Computed values

We ran HSE06 hybrid DFT on an O vacancy near the interface of amorphous La2O3 on amorphous HfO2 (5.2 Å into the amorphous HfO2 from interface 2, at a site bonded to 3 Hf) (remark: one site in one model; a metastable level; includes a wider rearrangement of the stack; not converged with the cell's size; this method missed its lab check; includes rebonding) and found that its vertical level above valence band of amorphous La2O3 (charge +1 to 0) is 4.75 eV, its relaxation energy after the vertical transition (charge +1 to 0) is 1.31 eV, its vertical level above valence band of amorphous La2O3 (charge 0 to +1) is 1.99 eV, its relaxation energy after the vertical transition (charge 0 to +1) is 1.45 eV and its mass-weighted displacement ΔQ between the charge states (+1/0) is 32.2 amu^½ Å.